Simulation summary

We ran rev-vdW-DF2 on the band of the O-H stretch of weakly hydrogen-bonded OH bonded to Si (the lower in wavenumber of 2 such; one mode per cell) at the reacting site before the step O-MoCl4* + H2O → O-MoCl3(OH)* + HCl (earlier: MoCl5 binds at O-H and loses Cl as HCl) on α-cristobalite SiO2(101) slab bearing 4.9 single silanols (≡Si-OH) per square nanometer of surface (supercell cross-section 1.6 nm²) (remark: such values missed their lab check in r2SCAN+rVV10) and found that its band position (harmonic approximation) is 3485 cm-1.